a 6-atom In cluster on Ru(0001), unreacted with the surface / GGA-PBEsol (remark: the same calculation in r2SCAN+rVV10 missed its lab check; a larger cell may hold a lower, longer shape; the heaped form may be barely stable, or a saddle) / energy of the heaped or upright form less the flat-lying form: 1.33 eV